First-principles data

| formula | system | theory | remark | result |
|---|---|---|---|---|
| cyclo[C(CH2CH2)CHCHCHCH]* + O* → cyclo[C(CHCH2)CHCHCHCH]* + OH* on Ru(10-11) | - | r2SCAN+rVV10//rev-vdW-DF2 | not checked against measurements | reaction energy E_rxn, non-interacting separate adsorbates -0.22 eV |
| the reaction MoOCl3* + Zn* → MoOCl2* + ZnCl* on Mo(110) | - | RPBE//rev-vdW-DF2 | this method puts whole depositions too far uphill | reaction energy E_rxn, non-interacting separate adsorbates -0.04 eV |
| amorphous SiO2 with a methylated surface, used as a model of SiOCH, having 2.8 Si-CH3 and 1.4 OH per square nanometer | reaction O-H* + SiMe2(tBu)(NMe2) → O-SiMe2(tBu)* + HNMe2 (SiMe2(tBu)(NMe2) = (tert-butyl)(dimethylamino)dimethylsilane), cell footprint 1.45 nm² | r2SCAN+rVV10 | not checked against measurements; one patch of a glass that a learned potential made; the slab may have a lower form | energy change of reaction from isolated reactants to adsorbed products -1.45 eV; ΔE_r for non-interacting reactants going to non-interacting products -1.05 eV; byproduct desorption energy, E_des 0.40 eV |